amorphous-phase InGaZnO4, O atom (bonded to 3 In and 1 Zn; to 2 In and 2 Zn without the defect; 2.27 Å from the defect) at an O vacancy (charge 0; the missing O was bonded to 2 In and 2 Zn; nearest metals In at 1.4 Å, Zn at 1.8 Å, In at 2.4 Å, Zn at 2.8 Å and In at 3.8 Å)
functional: HSE06 on r2SCAN geometries
remark: such values missed their lab check; a learned potential made the glass
quadrupole coupling C_Q of ¹⁷O: -3.86 MHz